DFT results

[r²SCAN] migration of the complex of substitutional Zn and a vacancy on Ni sites along the Σ3 (111) symmetric tilt grain boundary about [1-10] in CsCl-structured NiAl (remark: not checked against measurements): E_seg relative to the same defect in bulk NiAl (negative = bound) = -0.71 eV
[r²SCAN] diffusion of the interstitial O along the coincidence interface of NiAl(110) with Ru(0001), 8:15 lattice match, 30° rotation, strains of -0.2% and -2.2% in Ru (remark: this method missed its lab check; an idealized interface): E_seg relative to the same defect in bulk NiAl (negative = bound) = -0.72 eV
[RPBE] diffusion of the interstitial O along the coincidence interface of NiAl(110) with N-terminated wurtzite AlN(000-1), matched at 8:11 surface cells, rotated by 12.4°, AlN strained by 3.7% and -2.7% (remark: the same calculation in r2SCAN missed its lab check; an idealized interface; some host atoms leave their sites in the lowest form): E_seg relative to the same defect in bulk NiAl (negative = bound) = -2.79 eV